DFT results

r2SCAN gives InAl$_3$P$_4$ [Pmn2$_1$] an electronic permittivity by r2SCAN of 7.86. r2SCAN predicts that TlCa$_2$W$_2$ReO$_{12}$ [C2/c] has a mean surface energy of the equilibrium shape of 0.22 J/m², a share of the equilibrium shape on its main form of face of 70 %, a flatness of the equilibrium shape of 4.12, an elongation of the equilibrium shape of 1.38 and a formation energy of a 5 nm particle of -2.411 eV per atom. HSE06 gives RbBa3Hf3O8F3 [P4/nmm] a calculated band gap of 5.04 eV. r2SCAN predicts that Fe$_3$ZnC [R-3m] has a formation energy of 0.09 eV per atom.